First-principles data

CrSnInCl6 (space group P3) by DFT (LDA) => maximum atom-resolved spin moment 2.638 Bohr magnetons
PbCo2Fe (space group Fm-3m), on the lattice of FeCo2Ga by DFT-r2SCAN => elastic stiffness constant C12 338.7 GPa, elastic stiffness constant C44 165.2 GPa, maximum atom-resolved spin moment 3.061 Bohr magnetons, ν (Hill average) 0.369, speed of sound (longitudinal, polycrystalline) 6.122 km/s, S-wave velocity of the polycrystalline material 2.786 km/s
InScTe3 (space group Cmc21) by HSE06+D3 => longest Te bond length in the first coordination shell 2.981 Å
C10H4Cl2N2S (space group P-1), at 3 GPa by r2SCAN+D3(BJ) (remark: doubtful) => harmonic mean of the directional hole effective masses 1.102 mₑ
Al3Co2 (space group P-3m1) by DFT-PBEsol => density of states within about 0.2 eV of the Fermi energy 0.792 states/eV per atom
VAs2 (space group I4/mmm) by r2SCAN+D3(BJ) => density of states within about 0.2 eV of the Fermi energy 0.596 states/eV per atom, average Fermi velocity 5.435 10⁵ m/s
LaAuSbBi (space group Pmm2) by DFT-r2SCAN => longest Bi bond length in the first coordination shell 3.499 Å
GaKBr6 (space group P1), -2% uniaxial strain along [001] by DFT-PBEsol => V/N 37 A^3/atom
ordered Ba3Hf0.5Ti1.5O7 (space group Amm2) by MACE-MPA-0+D3(BJ) (machine-learned potential) => formation enthalpy -3.3 eV atom⁻¹
RhIr2CoY2 (space group C2/m) by DFT-HSE06 => density of states within about 0.2 eV of the Fermi energy 0.507 states/eV per atom
Na2ZnSnSe4 (space group Fmm2) by SOGGA => V/N 23 A^3/atom
CaPS3 (space group R-3) by GLLB-SC => electron effective mass 0.97 mₑ